Computed values

Crystal  Symmetry  System  Theory  Remark  Highest optical phonon frequency at Γ [cm-1]
Sn2ZnCdSb4  I-4  -  r²SCAN  without LO-TO splitting  187
AgHSe  Aem2  -  LDA  without LO-TO splitting  2241
CdAg2SiSSe3  Cm  +1% isotropic strain within the (001) plane  PBEsol  without LO-TO splitting  458
Al3B2As5  Imm2  +1.5% isotropic strain within the (100) plane  PBEsol  without LO-TO splitting  581